Crystal, Space group, Case, Functional, Remark, Energy of cleavage [J/m^2]
Hf1 Pt1 S1 Se3, Pm, "atomically thin sheet, thickness 1 layer", DFT-LDA, -, 0.35
Hf3TiS8, P2/m, "sheet, 1 layer", r2SCAN+D3(BJ), -, 0.35
As1 Br2 Cl1 Sb2, Pmn21, "atomically thin sheet, thickness 1 layer", MACE-MPA-0+D3(BJ) (machine-learned potential), doubtful: the cell's symmetry or starting geometry may have kept it from a lower structure, 0.32
ordered GaSe0.25S0.75, Cm, "atomically thin sheet, 2 ML", r2SCAN+D3(BJ), -, 0.27
Se1 Te1 W1, R3m, "atomically thin sheet, 2 ML", DFT-LDA, -, 0.25
S1 Sb2 Te2, R3m, "atomically thin sheet, thickness 1 layer", DFT-LDA, doubtful: it includes the strain energy of another functional's geometry, 0.36
Ga1 In5 Se6, Cm, "atomically thin sheet, 2 ML", PBE+D3(BJ), -, 0.31
1T-TiTe2, P-3m1, "atomically thin sheet, 2 ML", PBE+D3(BJ), -, 0.67
In1 S1, C2/m, "atomically thin sheet, 3 ML", PET-OMAD-S+D3(BJ) (machine-learned potential), -, 0.95
As3 Br3 Sb4, C2/m, "atomically thin sheet, 2 ML", PBE+D3(BJ), -, 0.38
Nb1 Se2, P63/mmc, "atomically thin sheet, 5 ML", PBE+D3(BJ), -, 0.66
ordered FeS0.5Se0.5, P4mm, "atomically thin sheet, 2 ML", rev-vdW-DF2, doubtful, 0.40